Computed values

- RuSi$_{2}$ in I4/mcm, tetragonal: DFT (LDA) formation energy per atom -0.4 eV atom⁻¹; vs experiment: RuSi2 (phase not stated): formation enthalpy -16 kcal/mol, or -0.231 eV/atom (298 K)